{"formula": "bare rutile SnO2(110)", "case": "band of the Mo-O stretch of O bonded to Mo (one mode per cell) at the reacting site after the step MoO2Cl2 → MoO2Cl* + Cl*, 1.3 nm² cell", "xc": "rev-vdW-DF2", "remark": "the product may have lower forms", "average interatomic distance in the bonds that stretch [angstrom]": 1.677}
{"formula": "a Si dangling bond (backed by three O) near the interface of SiO2 on Si(001) (model 3)", "case": "3.6 Å into the amorphous SiO2 from interface 2, total charge 0, reaction: Si-H + NH3 → Si-NH2 + H2", "xc": "r2SCAN+rVV10", "remark": "one path at one site in one model; the products have a lower arrangement; not checked against measurements", "EFS relative to isolated neutral passivated site + NH₃(g) [eV]": -0.53}
{"formula": "Ir(111)-(2×2) with 0.25 ML of O in fcc sites", "case": "C atom (in C4H11NSi; bonded to 3 H and C; one of 2 alike) of reacted SiH3(NEt2) (split into C4H11NSi (on Ir and O), OH (with O from the slab, with no bond to the surface) and H (on Ir)), 0.98 nm⁻² coverage", "xc": "RPBE ΔSCF on r2SCAN+rVV10 geometries", "remark": "its lab check passed, but had no case like this; other products may be lower; the hole is probably overscreened in this small cell", "C 1s core-level binding energy relative to EF (calibrated against one experimental peak) [eV]": 284.70}
{"formula": "MgCl₂(10-14) surface", "case": "reaction Mg* + 2 Cl* + CNCH3(g) → Mg vacancy + MgCl2(CNCH3)(g) at a top Mg atom (originally bonded to 5 Cl), lateral cell area of 1.56 nm²", "xc": "ωB97M-V//r2SCAN+rVV10", "remark": "not checked against measurements", "net reaction energy per atom removed [eV]": 2.37}
{"formula": "trigonal tantalum hemicarbide (Ta₂C)", "sg": "P-3m1, No. 164", "case": "bismuth at the carbon position", "xc": "r²SCAN", "q_Bader(Bi) [e]": -0.70, "local magnetic moment on Bi [μB]": 0, "defect relaxation volume [Å^3]": 24.5, "minimum Bi-Ta distance [angstrom]": 2.54, "minimum Bi-C distance [angstrom]": 3.14}
{"formula": "Pd adatom on Rh(110)", "xc": "transition-state theory on RPBE with PBEsol's prefactor", "remark": "the same calculation in r2SCAN+rVV10 missed its lab check on barriers; the prefactor is assumed, and may be tenfold off", "surface exchange rate per path for the adatom at 25 °C [s⁻¹]": 8.5e-05, "surface exchange rate per path for the adatom at 100 °C [s⁻¹]": 0.16, "surface exchange rate per path for the adatom at 250 °C [s⁻¹]": 910, "surface exchange rate per path for the adatom at 400 °C [s⁻¹]": 110000}
{"formula": "hexagonal lanthana", "sg": "P-3m1, No. 164", "case": "yttrium–silicon complex (Y_La–Si_La), charge +1, C1 but nearly Cs symmetry, local vibrational mode: the 2nd highest of 4", "xc": "PBEsol at r2SCAN's lattice", "remark": "its lab check passed, but had no case like this", "wave number within the harmonic approximation [cm^-1]": 815}
{"formula": "amorphous In-Zn oxide (In:Zn = 1:2)", "case": "Zn atom (bonded to 5 O; 3.85 Å from the defect) at an O vacancy holding one H (charge +1; as H on metal; the missing O was bonded to 3 Zn; nearest metals Zn at 1.7 Å, Zn at 1.8 Å, Zn at 2.7 Å, Zn at 2.9 Å and Zn at 3.2 Å)", "xc": "HSE06 on r2SCAN geometries", "remark": "such values missed their lab check; a learned potential made the glass", "C_Q (e²qQ/h) of ⁶⁷Zn [MHz]": 11.9}